AlCo3Ag in No. 160; MACE-MPA-0 (machine-learned potential); volume per atom 13 Å³ per atom
ordered Rb0.4Na0.6Br in No. 12; PBEsol; volume per atom 32 Å³ per atom